First-principles data

With DFT-PBE, we obtain for a (0001) film of VSi2 (about 8 Å thick) (remark: doubtful) a lattice parameter a of 4.577 angstrom, a cell length b of 7.928 angstrom, a mean nearest-neighbour distance of 2.482 angstrom and a distance between the outermost atomic planes of 6.474 angstrom.
Calculations on the Li2GaPTe (1 1 0) surface [P4/mmm] (film 10.2 angstroms in thickness) with PET-OMAD-S (machine-learned potential) yield a specific surface energy of 0.3 J/m².